DFT results

tetragonal TaPt2 in #139, (110) face, thickness t = 7.2 Å | r²SCAN+SOC | density of states N(E) averaged over approximately E_F ± 0.2 eV: 0.557 states/eV per atom
tetragonal CoPt5 in #123, (101) face, thickness t = 10.6 Å | DFT-HSE06 | density of states N(E) averaged over approximately E_F ± 0.2 eV: 0.500 states/eV per atom | spin polarization near the Fermi level: -23.17 % | highest spin moment of any atom: 2.441 μ_B
SrLa5Ag6, (010) film, about 8 Å thick ({110} on the underlying cubic axes), with Au for the outermost Ag | DFT-PBEsol | density of states N(E) averaged over approximately E_F ± 0.2 eV: 1.029 states/eV per atom
SrMg2InGe in I4mm, (100) surface, 4.5 Å film | DFT-PBEsol | density of states N(E) averaged over approximately E_F ± 0.2 eV: 0.548 states/eV per atom
UBN in Cmcm, (100) surface, 7.1 Å film | r²SCAN+SOC | density of states N(E) averaged over approximately E_F ± 0.2 eV: 1.675 states/eV per atom
CsF2 in I4/mmm, (001) surface, 17.8 Å film | DFT-r2SCAN | density of states N(E) averaged over approximately E_F ± 0.2 eV: 0.497 states/eV per atom
triclinic Nb4Ru5Ir in #2 | DFT-r2SCAN | density of states N(E) averaged over approximately E_F ± 0.2 eV: 0.601 states/eV per atom
hexagonal Cr3Fe3GeAs2 in #189, (10-10) face, thickness t = 5.1 Å | DFT-r2SCAN | density of states N(E) averaged over approximately E_F ± 0.2 eV: 0.552 states/eV per atom | spin polarization near the Fermi level: -3.47 % | highest spin moment of any atom: 3.422 μ_B
PtAu3 in Pmmm, (110) surface, 11.6 Å film | WC | density of states N(E) averaged over approximately E_F ± 0.2 eV: 0.408 states/eV per atom
TiNb2Ge2 in P4/mbm, (100) surface, 10.1 Å film | DFT-PBEsol | density of states N(E) averaged over approximately E_F ± 0.2 eV: 0.855 states/eV per atom
tetragonal RhPt in #141, (110) face, thickness t = 5.4 Å | DFT-r2SCAN | density of states N(E) averaged over approximately E_F ± 0.2 eV: 1.952 states/eV per atom
Fe4Pt2Pd2Ni, (100) film, about 11 Å thick (on the ordered crystal's own axes) | rMS-RPBEl | density of states N(E) averaged over approximately E_F ± 0.2 eV: 0.741 states/eV per atom | spin polarization near the Fermi level: -46.28 % | highest spin moment of any atom: 3.159 μ_B